Simulation summary

Fe₂PdNi₆ (001) (space group C2/m, #12), film thickness 21.4 Å | PBEsol | magnetization M 1.08 μB per atom
NaGeP (space group P3m1) | r²SCAN | length of lattice vector a 3.637 angstrom | c 5.686 angstrom
TiMo₂S₅Se (space group Cm, #8), 2D form, 2L | r²SCAN+D3(BJ) | cleaving energy 0.49 J m⁻²
BaSrGa₂F₁₀ (space group C2, #5) | SevenNet-l3i5 (machine-learned potential) | arithmetic mean of the Voigt and Reuss shear moduli 17.77 GPa | Hill Young's modulus E_H 48.79 GPa | maximum zone-centre phonon frequency ω_max of the modelled cell 560.7 1/cm | formation energy referenced to the C2/c phases of SrGaF₅ and BaGaF₅ 3.402 meV/atom | Voigt-Reuss-Hill Poisson ratio ν_VRH 0.372 | polycrystalline longitudinal elastic wave velocity v_l 4.776 km s⁻¹